{"compound": "clean ruthenium (0001) surface", "system": "bis(cyclopentadienyl)ruthenium adsorbed on a full inhibitor layer of butanal (bound by butanal → C4H7O* + ½ H2; 3.8 per nm²), less one molecule per cell,, 1.57 nm² supercell", "method": "r2SCAN+rVV10", "shortest distance from the molecule's H to the surface's Ru [angstrom]": 3.01, "vertical distance of the precursor's Ru above the undisturbed layer's highest heavy atom [angstrom]": 1.2, "net molecular charge in the adsorbed state (Bader partitioning) [e]": 0.00}